First-principles data

amorphous GaZnO_x (Ga/Zn = 5/1), Ga atom (with a share of the trapped electrons; neighbours O at 1.86, 1.89 and 1.96 Å; nearest metal Ga at 2.49 Å; 1.52 Å from the defect) at an O vacancy (charge 0; the missing O was bonded to 3 Ga; nearest metals Ga at 1.5 Å, Ga at 1.7 Å, Ga at 2.4 Å, Ga at 3.1 Å and Ga at 3.4 Å) | HSE06 ΔSCF on r²SCAN geometries (remark: not checked against measurements; a learned potential made the glass) | core-level Ga 2p binding-energy shift (relative to its element's mean in the defect-free film) -0.40 eV
amorphous phase of InGaZnO$_{4}$ (3 K/ps quench), metal with a share of the trapped electrons at an O vacancy holding one H (charge -1; with two electrons trapped on metals) | HSE06 ΔSCF on r²SCAN geometries (remark: not checked against measurements; a learned potential made the glass; without the cell's charged background, about 0.2 eV higher per unit of positive charge; some sites may ionize in a larger cell; some sites include a lasting rearrangement of the glass; most sites are probably less stable than at charge +1) | core-level Ga 2p binding-energy shift (relative to its element's mean in the defect-free film, mean over 24 sites where that is Ga) -0.53 eV | core-level Ga 2p binding-energy shift (relative to its element's mean in the defect-free film, lowest of 24 sites where that is Ga) -1.01 eV | core-level Ga 2p binding-energy shift (relative to its element's mean in the defect-free film, highest of 24 sites where that is Ga) -0.15 eV | core-level In 3d binding-energy shift (relative to its element's mean in the defect-free film, mean over 23 sites where that is In) -0.35 eV | core-level In 3d binding-energy shift (relative to its element's mean in the defect-free film, lowest of 23 sites where that is In) -0.67 eV | core-level In 3d binding-energy shift (relative to its element's mean in the defect-free film, highest of 23 sites where that is In) 0.11 eV